compound, symmetry, case, theory, remark, result, expt.
monoclinic PdNa2O3, #12, "Li on the Na site (site 2 of 3), 1 in every 12 substituted", DFT-HSE06, -, theoretical widest DOS gap near the Fermi level EF 2.816 eV; theoretical energy separation between the highest filled and lowest empty states 2.816 eV, -
orthorhombic ordered SrPdSi0.5Ge2.5, #38, -, PET-MAD-S 1.6 (machine-learned potential), -, volume 20.3 A^3/atom, -
orthorhombic GeSe, #44, "(010) face, 15.8 Å slab", optB88-vdW, -, theoretical bandgap 0.70 eV, "bulk GeSe (orthorhombic distorted rocksalt, Pnma): band gap = 1.1 eV"
orthorhombic AlCo2Ti, #44, "(100) face, 4.6 Å slab", DFT-r2SCAN, doubtful, work function Φ 3.99 eV, -
Ge4Zn2O4BrCl3, P1, -, rev-vdW-DF2, doubtful, orientationally averaged effective hole mass (harmonic average) 1.349 m0, -
monoclinic ordered Cs0.6Rb0.4I, #12, "(100) face, 15.3 Å slab", HISS, -, theoretical min. direct gap 4.167 eV, -
monoclinic InAt3, #12, "nanosheet, 2-layer", rVV10, -, theoretical bandgap 0.77 eV, -
Au2GeSb, R-3m, -, SevenNet-0 (machine-learned potential), doubtful: it relaxed to a cell whose proportions differ from the given one's by over 8%, volume 21.7 A^3/atom, -